N at the Σ5 (001) twist grain boundary in fcc Rh, solute coverage of one atom per 0.72 nm² | PBEsol (remark: the same calculation in r2SCAN missed its lab check) | solute binding energy at the most stable site relative to an interstitial site in bulk Rh, negative if bound: -0.85 eV